gas-phase ion-pair formation e⁻ + AlMe2(NEt2) → AlMe2⁻ + NEt2⁺ (rearranged) + e⁻
functional: CCSD(T)//ωB97X-D3(BJ)
remark: not checked against measurements
thermodynamic energy threshold E_thr at 0 K: 8.26 eV

α-cristobalite SiO2(101) with 4.9 single silanols per nm², band of the symmetric C-H stretch of CH3 bonded to C (mixed with the antisymmetric C-H stretch of CH3 bonded to N; one mode per cell) at the reacting site before the step O-Hf(NEtMe)(OH)2* + H2O → O-Hf(OH)3* + HNEtMe (earlier: Hf(NEtMe)4 binds at O-H and loses NEtMe as HNEtMe, then H2O replaces the grafted group's NEtMe with OH, releasing HNEtMe (twice)), 1.6 nm² cell
functional: PBEsol
d_avg of the bonds involved in the stretching mode: 1.103 Å

one Sn atom on free-standing monolayer 1H-MoS2 with Re in place of one Mo, where it lands
functional: r2SCAN+rVV10
atoms-in-molecules (AIM) charge on Sn: 0.38 e
Hirshfeld spin population of Sn, N↑ − N↓: 1.22 Bohr magnetons
total spin magnetic moment: 1 Bohr magnetons
d_min(Sn–S): 2.51 Å

Zn on Ga's site with added H near the interface of Al2O3 on GaN(0001), Al2O3/GaN interface 1, gallium-polar (0001) orientation of the GaN, 3.4 Å into the GaN
functional: HSE06
remark: one site in one model; shallow levels aren't counted
stable charge state across the GaN band gap: 0.00 e

W (space group Im-3m), La diffusion via vacancies, W-site substitutional–vacancy pair, vacancy also on the W site
functional: r²SCAN
remark: not checked against measurements; may not be converged with the cell's size
vacancy–solute binding energy, positive for attraction: 1.82 eV

gaseous SiCl3(hfac), name: trichloro(hexafluoroacetylacetonato)silane
functional: binary-encounter-Bethe (BEB) theory on G0W0 levels//ωB97X-D3(BJ)
remark: not checked against measurements
Maxwellian-averaged ionization rate coefficient at an electron temperature of 2 eV: 2.4e-16 m³/s
Maxwellian-averaged ionization rate coefficient at an electron temperature of 3 eV: 2.7e-15 m³/s
Maxwellian-averaged ionization rate coefficient at an electron temperature of 5 eV: 2.3e-14 m³/s
Maxwellian-averaged ionization rate coefficient at an electron temperature of 10 eV: 1.5e-13 m³/s

free-standing (010) slab of polar orthorhombic (Pca21) HfO2 with 6 cation layers, polar axis c, 2×1 cell, bare, doped with 1 La for Hf and 1 interstitial H per 53 Å² cell, dopants in the middle layers
functional: r2SCAN on r2SCAN+rVV10 geometries
remark: not checked against measurements
solution energy relative to hexagonal La2O3, H2O and monoclinic HfO2: -0.267 eV per La

the gas-phase oxidative addition Ru(PF3)4 + CH4 → RuH(CH3)(PF3)4
functional: transition-state theory with Eckart tunneling on r2SCAN-D4//ωB97X-D3(BJ)
remark: the same calculation in ωB97M-V missed its lab check on rates; may be far slower at low pressure
log10 of the high-pressure-limit rate constant (cm³ molecule⁻¹ s⁻¹) at 100 °C: -15.5
log10 of the high-pressure-limit rate constant (cm³ molecule⁻¹ s⁻¹) at 200 °C: -15.1
log10 of the high-pressure-limit rate constant (cm³ molecule⁻¹ s⁻¹) at 300 °C: -14.8
log10 of the high-pressure-limit rate constant (cm³ molecule⁻¹ s⁻¹) at 400 °C: -14.5

amorphous In-Ga oxide (In:Ga = 2:1), O atom (neighbours Ga at 1.80 Å (which has 4 O), Ga at 1.81 Å (4 O); 1.99 Å from the defect) at an O vacancy (charge 0; the missing O was bonded to 2 In and 1 Ga; nearest metals In at 1.7 Å, In at 1.7 Å, Ga at 2.6 Å, Ga at 3.1 Å and Ga at 3.3 Å)
functional: LAK with a full core hole on r2SCAN geometries
remark: such values missed their lab check; a learned potential made the glass; it may ionize in a larger cell
chemical shift of the O K absorption edge onset vs. the same atom with the defect absent: -0.76 eV
shift of the intensity-weighted mean energy of the O K-edge absorption vs. the same atom with the defect absent: 0.04 eV

monoclinic ZrO2 (space group P2_1/c), pair made of a Hf-on-Zr substitution and a La-on-Zr substitution (Hf_Zr–La_Zr), charge 0, spin 1/2, about C1 symmetry, nucleus: Zr with 7 O at 2.03 to 2.33 Å, 3.9 Å from the atom with the most spin
functional: DD-PBE0 on HSE06 geometries
remark: a lower, rearranged state exists; the isotropic part is numerically unsure by about 3 MHz; the isotropic part lacks core polarization
isotropic hyperfine parameter a for zirconium-91: -4.67 MHz

HI adsorbed on Rh(111) precovered with 1.9 (EtCp) per nm², 1.57 nm² cell
functional: rev-vdW-DF2
net Bader charge of the adsorbate: 0.06 e
work function shift upon adsorption: -0.04 eV
wavenumber of the stiffest harmonic adsorbate mode: 1731 cm⁻¹

rutile TiO2 (space group P42/mnm), Os on Ti's site, net spin 2 μB at charge 0 and 1 μB at charge -1
functional: HSE06
remark: the carrier changes its orbital on the way; depends on the cell's size; the host also self-traps holes; such barriers missed their lab check, and real ones can be far lower
hole capture barrier E_b (classical, CCD, initial charge state q = -1): 1.73 eV
non-radiative hole-capture barrier by Marcus theory, starting from charge state -1: 1.74 eV

diamond-cubic Ge (space group Fd-3m), pair made of a vacancy and a vacancy (Va_Ge–Va_Ge), minimum-energy configuration at every charge state
functional: HSE06
remark: the spin is unsure
E_f(strained) − E_f(unstrained) for q = -2 at E_F = E_VBM, hydrostatic ΔV/V_0 = -1.5%: -216 meV
E_f(strained) − E_f(unstrained) for q = -2 at E_F = E_VBM, hydrostatic ΔV/V_0 = +1.5%: 175 meV
formation energy relative to the unstrained crystal at -2% biaxial strain in the (001) plane, most stable orientation, defect charge -2, Fermi energy at the valence band edge: -681 meV
formation energy relative to the unstrained crystal at +2% biaxial strain in the (001) plane, most stable orientation, defect charge -2, Fermi energy at the valence band edge: -148 meV
change in defect formation energy at -1% strain under uniaxial stress along [110] for charge state -2, most favorable orientation, Fermi level at the VBM: -264 meV
change in defect formation energy at +1% strain under uniaxial stress along [110] for charge state -2, most favorable orientation, Fermi level at the VBM: -42 meV

monoclinic HfO2(-111) with hydroxyl coverages of 2.3 OH/nm² (terminal) and 2.3 OH/nm² (bridging), reaction O-H* + O-Zr(OH)3* → (O)2Zr(OH)2* + H2O (condensation; following O-H* + ZrCl4 → O-ZrCl3* + HCl and then O-ZrCl3* + H2O → O-ZrCl2(OH)* + HCl and then O-ZrCl2(OH)* + H2O → O-ZrCl(OH)2* + HCl and then O-ZrCl(OH)2* + H2O → O-Zr(OH)3* + HCl; the grafted Zr is bonded to two O and one OH of the surface), surface cell area 1.31 nm²
functional: rev-vdW-DF2//r2SCAN+rVV10
remark: not checked against measurements
E_rxn to fully separated products: 1.93 eV
reaction energy to the separated products at the best site found: 1.65 eV
reaction energy to the adsorbed products, before desorption: 0.78 eV
desorption energy of the gas-phase product: 1.16 eV

HfSi2 (space group Cmcm), C49-type, c < a < b, shear on the (100) plane in the [001] direction, all other stresses relaxed
functional: r²SCAN
remark: not checked against measurements; approximate; only a few wavevectors were tested
ideal strength (true stress, limited by elastic instability): 12.4 GPa
engineering shear strain γ at first instability: 10.6 %

interstitial H near the interface of SiO2 on relaxed Si0.25Ge0.75(001), 1.8 Å into the Si0.25Ge0.75 from interface 2, bonded to 1 Ge + 1 Si at charge +1, bonded to 1 Si at charge -1
functional: HISS
remark: one site in one model; the same calculation in HSE06 missed its lab check
defect transition level (+1/-1) above E_V of Si0.25Ge0.75: 0.38 eV